{"compound": "otherwise H-covered Si(001)-2×1 under +3.0% in-plane strain", "system": "reaction Cl* + H* → HCl(g) (recombinative desorption) at the two atoms of one dimer (Si-Cl and Si-H), periodic surface cell, 2.51 nm²", "method": "r2SCAN+rVV10", "zero-point correction to the reaction energy (to the separated products) [eV]": -0.07}